Computed values

O8 Si2 Ti1 Zr1 (space group P1) by GGA-PBE → mixing enthalpy with respect to C2 TiSiO$_4$ and C2 ZrSiO$_4$ 3.420 meV per atom